Computed values

* B3LaMn4O10 (Cm): r²SCAN+U spin-wave velocity along the fastest direction 1.9 km/s
* FeGaNd3S7 (P6_3): r²SCAN spin-wave velocity along the fastest direction 16 km/s
* VCo4Al5 (P4/mmm): r²SCAN (remark: The state that began with all its spins parallel has moments of quite other sizes and reversed spins on V and Co2, and lies 24 meV per spin above this order in r2SCAN, which is far less than spins in those directions do in the model. So its spins don't follow the model, and none of these values can be relied on) spin-wave velocity along the fastest direction 190 km/s
* In2NbTi2 (C2/m): r²SCAN (remark: The state that began with all its spins parallel has lost its moments, and lies 6.4 meV per spin above this order in r2SCAN, which is far less than parallel spins do in the model. So its spins don't follow the model, and none of these values can be relied on) spin-wave velocity along the fastest direction 43 km/s